Compound	Space group	System	Functional	Result
W4Te3S5	-	sheet, +0.75% biaxial strain in its plane	PET-OMat-S (machine-learned potential)	E(ε) − E(0) 1.354 meV atom⁻¹; mean normal membrane stress (tension positive) 0.856 N/m
monoclinic GaScY6N8	P2/m	-	PBEsol	density ρ 5.914 g/cc; mean NN distance 2.336 angstrom; lattice parameter a 5.865 angstrom; b-axis lattice constant 3.348 angstrom; lattice constant c 11.02 angstrom; conventional-cell β 99.39 degrees